First-principles data

* oxygen vacancy in amorphous indium–gallium–zinc oxide (In:Ga:Zn atomic ratio 1:3:6), Fermi level at the conduction band minimum, against ½O2: r²SCAN (remark: a learned potential made the glass; not checked against measurements) standard deviation over samples of the lowest formation energy plus long-range migration barrier (charge +2) 0.40 eV
* hydrogen interstitial in a-In2O3, Fermi level at the conduction band minimum, against ½H2: r²SCAN (remark: a learned potential made the glass; the activation energy is too high, to judge by measurements) standard deviation over samples of the lowest formation energy plus long-range migration barrier (charge +1) 0.10 eV
* missing oxygen atom in amorphous Ga-Zn oxide with an Ga-to-Zn atomic ratio of 2:1, Fermi level at the conduction band minimum, against ½O2: HSE06 (relaxed in HSE06) (remark: a learned potential made the glass; not checked against measurements) standard deviation over samples of the lowest formation energy plus long-range migration barrier (charge +2) 0.14 eV
* hydrogen interstitial in a-InGaZnO4, Fermi level at the conduction band minimum, against ½H2: DD-PBE0 (remark: a learned potential made the glass; the activation energy is too high, to judge by measurements) standard deviation over samples of the lowest formation energy plus long-range migration barrier (charge +1) 0.08 eV